Calculated properties

Crystal	Space group	Method	Result
triclinic C$_{24}$H$_{20}$N$_{4}$O$_{4}$	P-1	r²SCAN+rVV10	stiffness matrix element C$_{11}$ 16.2 GPa; stiffness matrix element C$_{12}$ 14.6 GPa; stiffness matrix element C$_{13}$ 15.3 GPa; stiffness matrix element C$_{22}$ 30.2 GPa; stiffness matrix element C$_{23}$ 20.2 GPa; stiffness matrix element C$_{33}$ 37.6 GPa
InZr4N2S	P-6m2	DFT (r2SCAN)	stiffness matrix element C$_{11}$ 252 GPa; stiffness matrix element C$_{12}$ 107 GPa; stiffness matrix element C$_{13}$ 104 GPa; stiffness matrix element C$_{33}$ 272 GPa; stiffness matrix element C$_{44}$ 104 GPa
tetragonal La$_{2}$TiRh$_{4}$As$_{3}$	P-4m2	DFT (r2SCAN)	stiffness matrix element C$_{11}$ 205 GPa; stiffness matrix element C$_{12}$ 97.7 GPa; stiffness matrix element C$_{13}$ 124 GPa; stiffness matrix element C$_{33}$ 190 GPa; stiffness matrix element C$_{44}$ 51.2 GPa; stiffness matrix element C$_{66}$ 71.8 GPa
monoclinic BaY$_{4}$Si$_{5}$O$_{17}$	P2$_{1}$/m	DFT (r2SCAN)	stiffness matrix element C$_{44}$ 44.2 GPa; stiffness matrix element C$_{55}$ 62.3 GPa; stiffness matrix element C$_{66}$ 63.3 GPa; stiffness matrix element C$_{15}$ 10.5 GPa; stiffness matrix element C$_{25}$ 19.1 GPa; stiffness matrix element C$_{35}$ -16.8 GPa
Ba6GeP2	C2/m	r²SCAN+rVV10	stiffness matrix element C$_{46}$ -1.5 GPa
Ca2CrTa2O8	P-1	r²SCAN+U	stiffness matrix element C$_{24}$ -18.9 GPa; stiffness matrix element C$_{25}$ -6.2 GPa; stiffness matrix element C$_{26}$ 15.9 GPa; stiffness matrix element C$_{34}$ -11.2 GPa; stiffness matrix element C$_{35}$ 28.0 GPa; stiffness matrix element C$_{36}$ 10.6 GPa
C12H12Br4O2	C2/c	r²SCAN+rVV10	stiffness matrix element C$_{46}$ -1.1 GPa
orthorhombic Nb$_{6}$Mo$_{5}$Ru	Immm	DFT (r2SCAN)	stiffness matrix element C$_{11}$ 347 GPa; stiffness matrix element C$_{12}$ 138 GPa; stiffness matrix element C$_{13}$ 204 GPa; stiffness matrix element C$_{22}$ 413 GPa; stiffness matrix element C$_{23}$ 136 GPa; stiffness matrix element C$_{33}$ 350 GPa